a single F adatom on Nb(110) by r2SCAN+rVV10 (remark: this method missed its lab check on barriers) → lowest hopping diffusion barrier 0.233 eV
single Rh adatom on monolayer MoTe2 by GGA-PBEsol (remark: the same calculation in r2SCAN+rVV10 missed its lab check on barriers) → lowest hopping diffusion barrier 1.004 eV
Fe/Cl/Si(100)-(2×1) (single Fe adatom, one Cl per dimer atom) by HSE06//r2SCAN+rVV10 (remark: the same calculation in r2SCAN+rVV10 missed its lab check on barriers; the adatom is metastable, as it's lower once it enters or rearranges the surface; it may sink or react before it hops; it lies within the top layers, so is no ordinary adatom; may depend on the cell and k-mesh) → lowest hopping diffusion barrier 0.170 eV, activation energy for adatom hopping in the second easiest direction 0.170 eV
single Co adatom on Mo-substituted Ru(0001) (Mo in 1/4 of the top layer) by r2SCAN+rVV10 (remark: not checked against measurements; the added element's arrangement is assumed) → lowest hopping diffusion barrier 0.355 eV